DFT results

[HSE06] c-indium sesquioxide, substitutional Si on the In site adjacent to substitutional N on the O site (SiIn–NO), charge +1, spin 1/2, on the In site with 6 O at a mean 2.19 Å, about C1 symmetry, nucleus: In with 1 N at 2.08 Å and 5 O at 2.16 to 2.48 Å, 2.08 Å from the atom with the most spin (remark: this charge is never the stable one; the isotropic part lacks core polarization): A_iso(¹¹⁵In) = -260 MHz, axial hyperfine parameter b for indium-115 (with A∥ = a + 2b) = -3.13 MHz
[r2SCAN on HSE06 geometries] InGaZnO₄ (indium gallium zinc oxide) (P2/m), substitutional Co on the Ga site (CoGa), Ga and Zn ordered in rows, charge 0, spin 2, about Cs symmetry, nucleus: In with 6 O at 2.16 to 2.24 Å, 3.66 Å from the atom with the most spin (remark: the isotropic part lacks core polarization): A_iso(¹¹⁵In) = -3.98 MHz, axial hyperfine parameter b for indium-115 (with A∥ = a + 2b) = 0.40 MHz